DFT results

clean Si(001)-(2×1) under −3.0% biaxial strain, reaction S (adatom) + Si (top layer) → S (top layer) + Si (adatom) (incorporation of an adatom), 2.22 nm² cell by rev-vdW-DF2//r²SCAN+rVV10 (remark: not checked against measurements) -> incorporation energy (negative if favourable) 0.08 eV
adsorbate-free GaSb(110), reaction Zn (adatom) + Ga (top layer) → Zn (top layer) + Ga (adatom) (incorporation of an adatom), 1.58 nm² cell by rev-vdW-DF2//r²SCAN+rVV10 (remark: not checked against measurements; includes a rearrangement of the surface) -> incorporation energy (negative if favourable) -0.18 eV